Simulation summary

ordered YTa₀.₅Nb₀.₅O₄ (space group C2), barium at the yttrium position (BaY) (site 1 of 2), 1 in 4 | DFT-PBEsol | calculated max. energy gap near E_F 3.624 eV | calculated energy gap between occupied and unoccupied states 0.000 eV
ScInO3 (space group R3c), (11-20) surface, 5.4 Å film | DFT-PBEsol | average nearest-neighbour interatomic distance 2.025 angstrom | extent of the slab's atomic coordinates along the surface normal 4.543 angstrom | shortest interatomic distance 1.905 angstrom